PbF2 (Fm-3m) by HSE06 -> assured conduction-band density of states effective mass at the HSE06 level 2.15 m₀, minimum vertical separation between the two lowest conduction bands near the CBM (HSE06, up to 5 eV) 3.19 eV, HSE06 max(m*_DOS,e, m*_DOS,h) 14.82 m₀
cubic ScZr3C4 (Pm-3m) by r2SCAN -> calculated electronic band gap 0.00 eV
cubic ScHO (F-43m) by r2SCAN -> average volume per atom 9.8 Å3/atom
tetragonal strontium tungstate (I4_1/amd) by r2SCAN -> modulus of elasticity in shear 23 GPa, Young's modulus E 62 GPa
Mn4Al4Si3 (I4/mmm) by r2SCAN -> magnetic moment per atom 0.00 μB/atom
orthorhombic Zr6ON2(103) slab (Pnnm) by r2SCAN -> surface energy per unit area 2.02 J m⁻²
NaInSb4 (F222), (100) surface by r2SCAN+rVV10 -> IP 3.57 eV
Mg2NiO3 (Immm), temperature: 300, grain: 20 by Boltzmann equation in PET-OMat, on a structure that the potential relaxed and DFT didn't -> coherence fraction κ_C/κ_L at 300 K (MLIP, BTE) 2.03 %, fraction of the scattering of heat-carrying phonons arising from four-phonon (4ph) processes at 300 K in a Boltzmann transport calculation with a machine learning interatomic potential (MLIP) 6.3 %, thermal-conductivity-weighted median phonon mean free path at 300 K from the BTE with a machine-learning interatomic potential 108.3 nm, a-axis lattice thermal conductivity at 300 K (BTE, machine-learned potential) 26.73 W/(m K), lattice thermal conductivity along the b axis at 300 K from the Boltzmann transport equation with a machine-learning potential 22.54 W/(m K), phonon thermal conductivity along the c axis at 300 K from the BTE with an ML potential 25.67 W/(m K)